With r2SCAN meta-GGA, we obtain for W (Im-3m) (in tension along [100], other stresses relaxed) (remark: not checked against measurements) an ε_eng at peak tensile stress of 15 %.